Simulation summary

1. corundum (Al2O3), point defect P_Al, charge -3, spin 1/2, about C1 symmetry, nucleus: Al with 6 O at 1.83 to 1.98 Å, 4.49 Å from the atom with the most spin: HSE06 hybrid DFT (remark: this charge is never the stable one; the isotropic part lacks core polarization) ²⁷Al principal hyperfine constant Aii (smallest in magnitude) 17.9 MHz, aluminum-27 A-tensor principal value ranked second by magnitude 18.1 MHz, principal ²⁷Al hyperfine coupling of largest magnitude 21.6 MHz
2. w-GaN:In with In at 16.7% of cation sites, (0001) film, equibiaxial strain -1%, one SQS realization, cell contents Ga40In8N48: DFT-LDA (remark: the same calculation in r2SCAN+rVV10 missed its lab check) ε∞,⊥ 5.95, high-frequency relative permittivity ε∞ along c 6.23